Simulation summary

crystal & theory & remark & thermodynamic energy threshold E$_{thr}$ at 0 K [eV] \\
\hline
gas-phase dissociative ionization e⁻ + MoPhCl5 → MoPhCl4 + Cl⁺ + 2 e⁻ & B2GP-PLYP-D3(BJ)//ωB97X-D3(BJ) & not checked against measurements & 14.31 \\